Compound & Symmetry & Case & Functional & Remark & Result \\
\hline
W3Te4 & R-3 & (10-11) surface, 14.1 Å film & HSE12+SOC & doubtful: it includes the strain energy of another functional's geometry & surface energy per unit area 0.26 J m-2 \\
In₂Rh₃Ti & P4/mmm, #123 & Ta dopant on a Ti site, 1-in-4 replacement & SCAN+rVV10 & - & electronic density of states near the Fermi level (within about 0.4 eV) 0.523 states/eV per atom \\